First-principles data

According to OFR2, tungsten [Pm-3n] (-2% uniaxial deformation along [111]) has a computed band gap E_g of 0.00 eV. In the lab, unstrained W (β, Pm-3n) shows a band gap of 0 eV (a metal, no gap).
According to rVV10, Br4LiV [P2/m] (120° spin spiral) has a computed band gap E_g of 0.00 eV.
At the r²SCAN+D3(BJ) level, Ti4AlN3 [P63/mmc] (+2% biaxial strain in the (10-10) plane) shows a computed band gap E_g of 0.00 eV. Measurements on unstrained Ti4AlN3 (P63/mmc) find a band gap of 0 eV (a metal, no gap).
At the HSE level, CuScSe2 [P3m1] shows a computed band gap E_g of 1.54 eV.
According to r²SCAN0, 2H-copper gallium oxide (-1% uniaxial deformation along [0001]) has a computed band gap E_g of 3.50 eV. In experiments on unstrained CuGaO2 (phase not stated), the optical gap is 3.6 eV (direct absorption edge, at F and L points).
According to HSE, La2SbSe [Fd-3m] (biaxially strained by +1.2% in the (001) plane) has a computed band gap E_g of 0.00 eV.
According to HSE, Sc3AuGa3Ge2 [P-62m] has a computed band gap E_g of 0.00 eV.
At the rev-vdW-DF2 level, SSe7Sn3Ti [Pm] (-2.4% biaxial strain parallel to (001), zero out-of-plane strain) shows a computed band gap E_g of 0.00 eV.
At the HSE level, CrB-type ScSi [Cmcm] (at 8 GPa) shows a computed band gap E_g of 0.00 eV. Experimentally, ScSi (Cmcm) at ambient pressure has a band gap of 0 eV (metallic, no gap).
According to HSE, Sc2Se2Te [Immm] has a computed band gap E_g of 1.45 eV.
According to HSE, Cd4Hg2SeTe5 [Cm] (1 GPa) has a computed band gap E_g of 0.90 eV.
According to r²SCAN-L, Al3Ga3N5P [Pmm2] (-1.5% uniaxial deformation along [010]) has a computed band gap E_g of 0.00 eV.
According to HSE, ClHgI3In2Pb [P-1] (P1 chemical order, 47% hetero-pairs) has a computed band gap E_g of 1.31 eV.
According to GGA-PBEsol, Fe3Ni5 [R-3m] (at 2.5 GPa) has a computed band gap E_g of 0.00 eV.
According to HSE06@PBE, CdF6Li2Mg [P4/mmm] has a computed band gap E_g of 3.99 eV.
According to DFT-LDA, InIrMn2 [F-43m] has a computed band gap E_g of 0.00 eV.
According to GGA-PBEsol, B3Ca5FO9 [Cm] ([100]–[010] shear strain: +4.5%) has a computed band gap E_g of 4.26 eV.
At the rVV10 level, C8H7NO2 [P2_1] shows a computed band gap E_g of 2.37 eV.
At the r²SCANh level, ordered Sr0.5Ca0.5O [R-3m] shows a computed band gap E_g of 4.71 eV.
According to optB88-vdW, orthorhombic molybdenum digermanide has a computed band gap E_g of 0.00 eV. In the lab, MoGe2 (phase not stated) shows a band gap of 0 eV (metallic, no gap).
According to GGA-PBEsol, BeCdPb2As4 [I-4] (-3.6% uniaxial strain along [110], other dimensions held) has a computed band gap E_g of 0.00 eV.
At the HSEsol level, Ag3Al3Co2 [P4/mmm] (2.5 GPa) shows a computed band gap E_g of 0.00 eV.
At the HSE level, BaGa2GeO6 [R-3] (R-3 chemical order, 33% hetero-pairs) shows a computed band gap E_g of 2.52 eV.
According to LC-ωPBE, Cu2Se3Si [Cc] (biaxially strained by +3% in the (100) plane) has a computed band gap E_g of 5.84 eV.